Formula & Symmetry & Method & Result \\
\hline
Yb2Co3O8 & C2 & r2SCAN+U & Yb 5d electron count per atom (filled states) 1.1; Yb 5d-band center vs. VBM (occupied states) -3.70 eV; Yb 4f electron count per atom (filled states) 13; Yb 4f-band center vs. VBM (occupied states) -1.66 eV; Co 3d electron count per atom (filled states) 7.1; Co 3d-band center vs. VBM (occupied states) -2.63 eV \\
Tl3Y2ScTe6 & C2/m & r2SCAN+rVV10 & ⟨q_Bader⟩(Tl) 0.50 e; ⟨q_Bader⟩(Y) 1.85 e; ⟨q_Bader⟩(Sc) 1.71 e; ⟨q_Bader⟩(Te) -1.15 e \\